Simulation summary

- barium gallium ruthenium oxide (Ba₂GaRuO₆) in No. 225: r²SCAN magnetic moment 0.00 μ_B/atom
- mercury vanadium selenide (HgV₂Se₄) in No. 12: r2SCAN+rVV10 magnetic moment 0.00 μ_B/atom
- MnFeCoSb in F-43m: r²SCAN magnetic moment 1.26 μ_B/atom
- nickel palladium vanadium selenide (NiPdVSe₄) in No. 74: r²SCAN magnetic moment 0.24 μ_B/atom
- nickel plutonium oxide (Ni₂PuO₆) in No. 58: r2SCAN+U magnetic moment 0.44 μ_B/atom
- lithium uranium tin selenide (Li₂USnSe₄) in No. 10: r²SCAN magnetic moment 0.25 μ_B/atom
- RbNa2PdO2 in Pnnm: r²SCAN magnetic moment 0.00 μ_B/atom
- potassium magnesium cobalt fluoride (K₂MgCoF₆) in No. 123: r2SCAN+U magnetic moment 0.00 μ_B/atom
- Pu₂H₂TeSe in No. 164: r²SCAN magnetic moment 1.67 μ_B/atom
- bismuth scandium ruthenium oxide (BiScRuO₆) in No. 163: r²SCAN magnetic moment 0.24 μ_B/atom
- intermetallic HfTa₂Ru₃ in No. 65: r²SCAN magnetic moment 0.16 μ_B/atom
- intermetallic Ca₄IrBi in No. 15: r²SCAN magnetic moment 0.03 μ_B/atom
- silver copper fluoride (Ag₃CuF₆) in No. 2: r2SCAN+U magnetic moment 0.00 μ_B/atom
- Ce₄NiOS₆ in No. 186: r²SCAN magnetic moment 0.17 μ_B/atom
- Y4Mg3Fe in P4/mmm: r²SCAN magnetic moment 0.16 μ_B/atom
- barium titanium arsenide (Ba₃TiAs₃) in No. 64: r2SCAN+rVV10 magnetic moment 0.13 μ_B/atom
- intermetallic CrIrPt₂ in No. 99: r²SCAN magnetic moment 0.00 μ_B/atom
- SrCa₇Mn₇TiO₂₁ in No. 1: r2SCAN+U magnetic moment 0.51 μ_B/atom
- intermetallic CoPd₅ in No. 65: r²SCAN magnetic moment 0.66 μ_B/atom
- intermetallic YZrCo in No. 11: r²SCAN magnetic moment 0.00 μ_B/atom
- yttrium zinc boride (Y₂ZnB₂) in No. 65: r²SCAN magnetic moment 0.11 μ_B/atom
- Pu(BH₄)₂ in No. 166: r²SCAN magnetic moment 0.55 μ_B/atom
- cesium manganese indium bromide (CsMn₂InBr₆) in No. 15: r2SCAN+U+rVV10 magnetic moment 0.00 μ_B/atom
- La₅Si₃O₁₃ in No. 176: r²SCAN magnetic moment 0.00 μ_B/atom